Computed values

## MnY2Si (No. 38)
DFT (r2SCAN) results
R at λ = 450 nm: 46 %
R at λ = 550 nm: 50 %
R at λ = 633 nm: 49 %
R at λ = 650 nm: 49 %

## AgIrHf4 (No. 123)
DFT (r2SCAN) results
R at λ = 450 nm: 49 %
R at λ = 550 nm: 55 %
R at λ = 633 nm: 50 %
R at λ = 650 nm: 50 %